{"formula": "interstitial H near the interface of nitrided SiO2 on 4H-SiC(11-20)", "case": "6.8 Å into the 4H-SiC from interface 2, bonded to 1 C at charge +1, bonded to 4 Si at charge -1", "xc": "HSE", "remark": "one site in one model", "net spin magnetic moment in charge state 0 [μ_B]": 1, "IAO atomic charge of H for the defect in charge state 0 [e]": 0.02, "Hirshfeld spin on the main spin-bearing atom, H, q = 0 [μ_B]": 0.27}
{"formula": "oxygen vacancy near the a-Al2O3/a-InGaZnO4 interface", "case": "2.0 Å into the amorphous Al2O3 from interface 2, at a site bonded to 2 Al", "xc": "HSE", "remark": "one site in one model", "net spin magnetic moment in charge state +2 [μ_B]": 0.00, "shortest Al-Al distance across the vacancy in charge state +2 [Å]": 5.33}
{"formula": "oxygen vacancy near the a-Al2O3/a-InGaZn4O7 interface", "case": "1.0 Å into the amorphous InGaZn4O7 from interface 1, at a site bonded to 1 Al + 2 Ga + 1 Zn", "xc": "HSE", "remark": "one site in one model", "net spin magnetic moment in charge state 0 [μ_B]": 0.00, "min. Al-Ga distance across vacancy (charge state 0) [Å]": 3.02}
{"formula": "an O vacancy with added N near the interface of SiO2 on Si0.5Ge0.5(001) strained to Si", "case": "0.3 Å into the Si0.5Ge0.5 from interface 1", "xc": "HSE", "remark": "one site in one model", "net spin magnetic moment in charge state -1 [μ_B]": 0.00, "nearest-neighbour distance of the N atom (N–Si), q = -1 [Å]": 1.63, "IAO atomic charge of N for the defect in charge state -1 [e]": -1.15}
{"formula": "Te substitutional at the Se site of freestanding single-layer 2H-WSe2", "xc": "HSE", "remark": "such sites, shapes and spins missed their lab check", "net spin magnetic moment (q = 0) [μ_B]": 0.0, "minimum Te–W distance for defect charge 0 [Å]": 2.70, "Te Bader charge, charge state 0 [e]": -0.25}
{"formula": "interstitial H near the interface of SiO2 on the polar faces of GaN", "case": "2.2 Å into the GaN from interface 2, the N face, (000-1), of GaN against SiO2, bonded to 1 N at charge +1, bonded to 3 Ga at charge -1", "xc": "HSE", "remark": "one site in one model", "net spin magnetic moment in charge state +1 [μ_B]": 0.00, "nearest-neighbour distance of the H atom (H–N), q = +1 [Å]": 1.011, "IAO atomic charge of H for the defect in charge state +1 [e]": 0.25}
{"formula": "V_O near the SiO2/Si3N4 interface", "case": "4.0 Å into the amorphous SiO2 from interface 1, at a site bonded to 2 Si", "xc": "HSE", "remark": "one site in one model", "net spin magnetic moment in charge state 0 [μ_B]": 0.00, "shortest Si-Si distance across the vacancy in charge state 0 [Å]": 2.35}
{"formula": "V_O–N complex (2 N in place of 2 O next to the vacancy) near the a-SiO2/a-InGaZnO4 interface in model 2", "case": "0.5 Å into the amorphous InGaZnO4 from interface 2", "xc": "HSE", "remark": "one site in one model", "net spin magnetic moment in charge state +1 [μ_B]": 1, "Hirshfeld spin on the main spin-bearing atom, N, q = +1 [μ_B]": 0.73}
{"formula": "an O vacancy with added 2 H near the interface of amorphous Al2O3 on amorphous InGa3Zn2O8", "case": "5.2 Å into the amorphous Al2O3 from interface 1", "xc": "HSE", "remark": "one site in one model", "net spin magnetic moment in charge state +1 [μ_B]": 1, "Hirshfeld spin on the main spin-bearing atom, H, q = +1 [μ_B]": 0.50}
{"formula": "dangling bond on a Ge atom back-bonded to two Ge and one Si, near the interface between SiO2 and unstrained Si0.25Ge0.75(001)", "case": "0.5 Å into the Si0.25Ge0.75 from interface 2", "xc": "HSE", "remark": "one site in one model", "net spin magnetic moment in charge state +1 [μ_B]": 0.00, "nearest-neighbour distance of the Ge atom (Ge–Si), q = +1 [Å]": 2.347, "IAO atomic charge of Ge for the defect in charge state +1 [e]": 0.22}
{"formula": "Cl substitutional at the S site of freestanding single-layer 2H-MoS2", "xc": "HSE", "remark": "the spin is unsure; such sites, shapes and spins missed their lab check", "net spin magnetic moment (q = -1) [μ_B]": 2}
{"formula": "Ni adatom on free-standing monolayer 2H-WS2", "xc": "HSE", "remark": "such sites, shapes and spins missed their lab check", "net spin magnetic moment (q = +1) [μ_B]": 1, "minimum Ni–S distance for defect charge +1 [Å]": 2.25, "z(Ni) − z(outer atomic plane), charge state q = +1 [Å]": 1.24, "Ni Bader charge, charge state +1 [e]": 0.64, "net spin magnetic moment (q = 0) [μ_B]": 0.0, "minimum Ni–S distance for defect charge 0 [Å]": 2.11}